NaBaAlH6 [F-43m]
functional: r²SCAN
D_calc: 2.61 g/cm3
energy relative to the most stable decomposition products: 38 meV atom⁻¹
energy of cohesion: 2.68 eV atom⁻¹

monoclinic In1 Na1 S2 [#8]
functional: r2SCAN+rVV10
D_calc: 4.07 g/cm3
energy relative to the most stable decomposition products: 50 meV atom⁻¹
energy of cohesion: 3.55 eV atom⁻¹